First-principles data

r2SCAN+rVV10 gives MoO2Cl2 adsorbed on hydroxylated m-HfO2(-111), 2.3 terminal + 2.3 bridging OH nm⁻² (coverage 0.76 × 10¹⁴ cm⁻², molecular state) a shortest Cl-Hf bond length between adsorbate and surface of 2.63 angstrom, a shortest Mo-O bond length between adsorbate and surface of 2.06 angstrom, a shortest O-Hf bond length between adsorbate and surface of 2.17 angstrom, a largest change in molybdenum-chlorine bond length on adsorption of 0.280 angstrom and a largest change in molybdenum-oxygen bond length on adsorption of 0.073 angstrom.

rev-vdW-DF2 predicts that SiCl3CH3/HfSi(210) (Si termination, lattice parameters b < c < a) has a minimum adsorbate–surface Cl–Hf distance of 2.78 angstrom, a d(C–H) in the adsorbate of 1.10 angstrom, a d(C–Si) in the adsorbate of 1.84 angstrom and a max. Si-Cl bond length (adsorbate) of 2.11 angstrom.